Calculated properties

We ran r2SCAN+U on Rb3CeV2O8 (P-3m1) and found that its μ_0M_s is 0.045 T.